germanium(IV) nitride (space group P31c, No. 159), self-trapped hole polaron by r²SCAN -> trapping energy E_trap 0.27 eV, Et − Ev 0.92 eV, strain energy of the distorted lattice 0.65 eV
SnPtTe (space group Pca21, No. 29), self-trapped hole polaron by r²SCAN (remark: no self-trapped carrier was found) -> trapping energy E_trap 0.00 eV
ordered LiTa0.25Nb0.75O3 (space group R3, No. 146), self-trapped hole polaron by r²SCAN -> trapping energy E_trap 0.73 eV, Et − Ev 2.08 eV, strain energy of the distorted lattice 1.35 eV, hopping barrier 0.20 eV
lithium aluminium amide (space group P21/c, No. 14), self-trapped electron polaron by r2SCAN+rVV10 (remark: no self-trapped carrier was found) -> trapping energy E_trap 0.00 eV
disodium triselenide (space group Pnma, No. 62), self-trapped hole polaron by r²SCAN (remark: no self-trapped carrier was found) -> trapping energy E_trap 0.00 eV
CuScSb2S5 (space group Cmc21), self-trapped hole by r2SCAN+rVV10 (remark: no self-trapped carrier was found) -> trapping energy E_trap 0.00 eV
monoclinic GaTe (space group C2/m), self-trapped electron by r2SCAN+rVV10 (remark: no self-trapped carrier was found) -> trapping energy E_trap 0.00 eV
InSbSe (space group Cm), self-trapped electron by r2SCAN+rVV10 (remark: no self-trapped carrier was found) -> trapping energy E_trap 0.00 eV